DFT results

SrHgSn (P63mc) was studied in r²SCAN (remark: metallic, and in good metals electrons carry most of the heat), where its Wiedemann-Franz electronic thermal conductivity κ_el at 300 K in PBEsol with spin-orbit coupling equals 10 W m⁻¹ K⁻¹, its bulk/shear modulus ratio equals 1.61, its speed of sound (longitudinal) equals 2.96 km s⁻¹, its transverse elastic wave velocity v_t equals 1.73 km s⁻¹, its mean sound velocity v_m equals 1.92 km s⁻¹, its Debye temp. equals 185 K and its κ_L,min equals 0.38 W m⁻¹ K⁻¹.

Within r²SCAN, Sc4InGaN2 (P-6m2) (remark: metallic, and in good metals electrons carry most of the heat) is found to have a κ_e at 300 K (Wiedemann–Franz, PBEsol) of 22 W m⁻¹ K⁻¹, a bulk/shear modulus ratio of 1.44, a speed of sound (longitudinal) of 6.63 km s⁻¹, a transverse elastic wave velocity v_t of 3.98 km s⁻¹, a mean sound velocity v_m of 4.40 km s⁻¹, a Debye temp. of 516 K and a κ_L,min of 1.3 W m⁻¹ K⁻¹.

Within r²SCAN, Ba2PtIn3 (Cm) (remark: metallic, and in good metals electrons carry most of the heat) is found to have a κ_e at 300 K (Wiedemann–Franz, PBEsol) of 12 W m⁻¹ K⁻¹, a bulk/shear modulus ratio of 2.41, a speed of sound (longitudinal) of 2.82 km s⁻¹, a transverse elastic wave velocity v_t of 1.46 km s⁻¹, a mean sound velocity v_m of 1.63 km s⁻¹, a Debye temp. of 155 K and a κ_L,min of 0.33 W m⁻¹ K⁻¹.

Within r²SCAN, Sc4NiIr3 (I4/mmm) (remark: metallic, and in good metals electrons carry most of the heat) is found to have an electronic heat conductivity λ_e at 300 K by the Wiedemann–Franz–Lorenz law of 85 W m⁻¹ K⁻¹, a bulk/shear modulus ratio of 2.47, a speed of sound (longitudinal) of 4.90 km s⁻¹, a transverse elastic wave velocity v_t of 2.51 km s⁻¹, a mean sound velocity v_m of 2.82 km s⁻¹, a Debye temp. of 330 K and a κ_L,min of 0.86 W m⁻¹ K⁻¹.

Within r²SCAN, TiNbGaC (P-6m2) (remark: metallic, and in good metals electrons carry most of the heat) is found to have an electronic heat conductivity λ_e at 300 K by the Wiedemann–Franz–Lorenz law of 24 W m⁻¹ K⁻¹, a bulk/shear modulus ratio of 1.50, a speed of sound (longitudinal) of 7.04 km s⁻¹, a transverse elastic wave velocity v_t of 4.18 km s⁻¹, a mean sound velocity v_m of 4.63 km s⁻¹, a Debye temp. of 572 K and a κ_L,min of 1.5 W m⁻¹ K⁻¹.

HoAu3Al7 (R-3c) was studied in r²SCAN (remark: metallic, and in good metals electrons carry most of the heat), where its electronic heat conductivity λ_e at 300 K by the Wiedemann–Franz–Lorenz law equals 41 W m⁻¹ K⁻¹, its bulk/shear modulus ratio equals 1.65, its speed of sound (longitudinal) equals 5.08 km s⁻¹, its transverse elastic wave velocity v_t equals 2.94 km s⁻¹, its mean sound velocity v_m equals 3.27 km s⁻¹, its Debye temp. equals 373 K and its κ_L,min equals 0.90 W m⁻¹ K⁻¹.

Within r²SCAN, Sc3CuGa5 (P-62m) (remark: metallic, and in good metals electrons carry most of the heat) is found to have an electronic heat conductivity λ_e at 300 K by the Wiedemann–Franz–Lorenz law of 17 W m⁻¹ K⁻¹, a bulk/shear modulus ratio of 1.77, a speed of sound (longitudinal) of 5.32 km s⁻¹, a transverse elastic wave velocity v_t of 3.02 km s⁻¹, a mean sound velocity v_m of 3.36 km s⁻¹, a Debye temp. of 389 K and a κ_L,min of 0.96 W m⁻¹ K⁻¹.

Within r²SCAN, Zr5Pb3Te (P63/mcm) (remark: metallic, and in good metals electrons carry most of the heat) is found to have an electronic heat conductivity λ_e at 300 K by the Wiedemann–Franz–Lorenz law of 11 W m⁻¹ K⁻¹, a bulk/shear modulus ratio of 1.79, a speed of sound (longitudinal) of 4.32 km s⁻¹, a transverse elastic wave velocity v_t of 2.44 km s⁻¹, a mean sound velocity v_m of 2.71 km s⁻¹, a Debye temp. of 283 K and a κ_L,min of 0.63 W m⁻¹ K⁻¹.

Within r²SCAN, Mn3Co4Al (I4/mmm) (remark: metallic, and in good metals electrons carry most of the heat) is found to have a κ_e at 300 K (Wiedemann–Franz, PBEsol) of 20 W m⁻¹ K⁻¹, a bulk/shear modulus ratio of 1.60, a speed of sound (longitudinal) of 6.89 km s⁻¹, a transverse elastic wave velocity v_t of 4.02 km s⁻¹, a mean sound velocity v_m of 4.46 km s⁻¹, a Debye temp. of 590 K and a κ_L,min of 1.6 W m⁻¹ K⁻¹.

Zr5TaC6 (C2/m) was studied in r²SCAN (remark: metallic, and in good metals electrons carry most of the heat), where its electronic heat conductivity λ_e at 300 K by the Wiedemann–Franz–Lorenz law equals 42 W m⁻¹ K⁻¹, its bulk/shear modulus ratio equals 1.31, its speed of sound (longitudinal) equals 8.05 km s⁻¹, its transverse elastic wave velocity v_t equals 4.95 km s⁻¹, its mean sound velocity v_m equals 5.47 km s⁻¹, its Debye temp. equals 698 K and its κ_L,min equals 1.8 W m⁻¹ K⁻¹.

Within r²SCAN, ScTi2B6 (P6/mmm) (remark: metallic, and in good metals electrons carry most of the heat) is found to have an electronic heat conductivity λ_e at 300 K by the Wiedemann–Franz–Lorenz law of 110 W m⁻¹ K⁻¹, a bulk/shear modulus ratio of 0.95, a speed of sound (longitudinal) of 11.6 km s⁻¹, a transverse elastic wave velocity v_t of 7.70 km s⁻¹, a mean sound velocity v_m of 8.42 km s⁻¹, a Debye temp. of 1206 K and a κ_L,min of 3.5 W m⁻¹ K⁻¹.

Within r²SCAN, Dy3Cu4Ge4 (Immm) (remark: metallic, and in good metals electrons carry most of the heat) is found to have an electronic heat conductivity λ_e at 300 K by the Wiedemann–Franz–Lorenz law of 35 W m⁻¹ K⁻¹, a bulk/shear modulus ratio of 1.45, a speed of sound (longitudinal) of 4.83 km s⁻¹, a transverse elastic wave velocity v_t of 2.89 km s⁻¹, a mean sound velocity v_m of 3.20 km s⁻¹, a Debye temp. of 368 K and a κ_L,min of 0.88 W m⁻¹ K⁻¹.

MgNiZn (Imma) was studied in r²SCAN (remark: metallic, and in good metals electrons carry most of the heat), where its electronic heat conductivity λ_e at 300 K by the Wiedemann–Franz–Lorenz law equals 91 W m⁻¹ K⁻¹, its bulk/shear modulus ratio equals 1.93, its speed of sound (longitudinal) equals 5.59 km s⁻¹, its transverse elastic wave velocity v_t equals 3.10 km s⁻¹, its mean sound velocity v_m equals 3.45 km s⁻¹, its Debye temp. equals 425 K and its κ_L,min equals 1.1 W m⁻¹ K⁻¹.

Within r²SCAN, HfZr5N5 (C2/m) (remark: metallic, and in good metals electrons carry most of the heat) is found to have an electronic heat conductivity λ_e at 300 K by the Wiedemann–Franz–Lorenz law of 19 W m⁻¹ K⁻¹, a bulk/shear modulus ratio of 1.89, a speed of sound (longitudinal) of 6.99 km s⁻¹, a transverse elastic wave velocity v_t of 3.89 km s⁻¹, a mean sound velocity v_m of 4.34 km s⁻¹, a Debye temp. of 548 K and a κ_L,min of 1.5 W m⁻¹ K⁻¹.

ScNi4Zn (F-43m) was studied in r²SCAN (remark: metallic, and in good metals electrons carry most of the heat), where its electronic heat conductivity λ_e at 300 K by the Wiedemann–Franz–Lorenz law equals 51 W m⁻¹ K⁻¹, its bulk/shear modulus ratio equals 2.23, its speed of sound (longitudinal) equals 5.92 km s⁻¹, its transverse elastic wave velocity v_t equals 3.14 km s⁻¹, its mean sound velocity v_m equals 3.50 km s⁻¹, its Debye temp. equals 450 K and its κ_L,min equals 1.3 W m⁻¹ K⁻¹.

Within r²SCAN, YAu2Zn3 (P6/mmm) (remark: metallic, and in good metals electrons carry most of the heat) is found to have an electronic heat conductivity λ_e at 300 K by the Wiedemann–Franz–Lorenz law of 23 W m⁻¹ K⁻¹, a bulk/shear modulus ratio of 2.38, a speed of sound (longitudinal) of 4.09 km s⁻¹, a transverse elastic wave velocity v_t of 2.12 km s⁻¹, a mean sound velocity v_m of 2.37 km s⁻¹, a Debye temp. of 270 K and a κ_L,min of 0.68 W m⁻¹ K⁻¹.

YAu6Si2 (P4/mmm) was studied in r²SCAN (remark: metallic, and in good metals electrons carry most of the heat), where its electronic heat conductivity λ_e at 300 K by the Wiedemann–Franz–Lorenz law equals 31 W m⁻¹ K⁻¹, its bulk/shear modulus ratio equals 5.36, its speed of sound (longitudinal) equals 3.48 km s⁻¹, its transverse elastic wave velocity v_t equals 1.34 km s⁻¹, its mean sound velocity v_m equals 1.52 km s⁻¹, its Debye temp. equals 173 K and its κ_L,min equals 0.50 W m⁻¹ K⁻¹.

RuPtAl2 (P4/mmm) was studied in r²SCAN (remark: metallic, and in good metals electrons carry most of the heat), where its electronic heat conductivity λ_e at 300 K by the Wiedemann–Franz–Lorenz law equals 240 W m⁻¹ K⁻¹, its bulk/shear modulus ratio equals 2.07, its speed of sound (longitudinal) equals 5.80 km s⁻¹, its transverse elastic wave velocity v_t equals 3.14 km s⁻¹, its mean sound velocity v_m equals 3.51 km s⁻¹, its Debye temp. equals 437 K and its κ_L,min equals 1.2 W m⁻¹ K⁻¹.

Within r²SCAN, Sc2Pd3Sn2 (R3m) (remark: metallic, and in good metals electrons carry most of the heat) is found to have an electronic heat conductivity λ_e at 300 K by the Wiedemann–Franz–Lorenz law of 11 W m⁻¹ K⁻¹, a bulk/shear modulus ratio of 3.21, a speed of sound (longitudinal) of 4.56 km s⁻¹, a transverse elastic wave velocity v_t of 2.14 km s⁻¹, a mean sound velocity v_m of 2.41 km s⁻¹, a Debye temp. of 268 K and a κ_L,min of 0.69 W m⁻¹ K⁻¹.

TaCoRuIr (Pmmm) was studied in r²SCAN (remark: metallic, and in good metals electrons carry most of the heat), where its electronic heat conductivity λ_e at 300 K by the Wiedemann–Franz–Lorenz law equals 56 W m⁻¹ K⁻¹, its bulk/shear modulus ratio equals 1.94, its speed of sound (longitudinal) equals 5.35 km s⁻¹, its transverse elastic wave velocity v_t equals 2.96 km s⁻¹, its mean sound velocity v_m equals 3.30 km s⁻¹, its Debye temp. equals 408 K and its κ_L,min equals 1.1 W m⁻¹ K⁻¹.

Within r²SCAN, diiron carbide (Fe2C) (Pnnm) (remark: metallic, and in good metals electrons carry most of the heat) is found to have a κ_e at 300 K (Wiedemann–Franz, PBEsol) of 33 W m⁻¹ K⁻¹, a bulk/shear modulus ratio of 2.22, a speed of sound (longitudinal) of 7.25 km s⁻¹, a transverse elastic wave velocity v_t of 3.84 km s⁻¹, a mean sound velocity v_m of 4.30 km s⁻¹, a Debye temp. of 605 K and a κ_L,min of 1.9 W m⁻¹ K⁻¹.

Within r²SCAN, Nb6VAl (Pm-3) (remark: metallic, and in good metals electrons carry most of the heat) is found to have an electronic heat conductivity λ_e at 300 K by the Wiedemann–Franz–Lorenz law of 8.7 W m⁻¹ K⁻¹, a bulk/shear modulus ratio of 2.52, a speed of sound (longitudinal) of 5.81 km s⁻¹, a transverse elastic wave velocity v_t of 2.96 km s⁻¹, a mean sound velocity v_m of 3.32 km s⁻¹, a Debye temp. of 382 K and a κ_L,min of 0.97 W m⁻¹ K⁻¹.

HfMoAs (P-62m) was studied in r²SCAN (remark: metallic, and in good metals electrons carry most of the heat), where its electronic heat conductivity λ_e at 300 K by the Wiedemann–Franz–Lorenz law equals 11 W m⁻¹ K⁻¹, its bulk/shear modulus ratio equals 1.84, its speed of sound (longitudinal) equals 5.42 km s⁻¹, its transverse elastic wave velocity v_t equals 3.04 km s⁻¹, its mean sound velocity v_m equals 3.38 km s⁻¹, its Debye temp. equals 394 K and its κ_L,min equals 0.98 W m⁻¹ K⁻¹.

Within r²SCAN, Y3PtGa3Si2 (P-62m) (remark: metallic, and in good metals electrons carry most of the heat) is found to have an electronic heat conductivity λ_e at 300 K by the Wiedemann–Franz–Lorenz law of 12 W m⁻¹ K⁻¹, a bulk/shear modulus ratio of 2.09, a speed of sound (longitudinal) of 4.73 km s⁻¹, a transverse elastic wave velocity v_t of 2.56 km s⁻¹, a mean sound velocity v_m of 2.85 km s⁻¹, a Debye temp. of 317 K and a κ_L,min of 0.76 W m⁻¹ K⁻¹.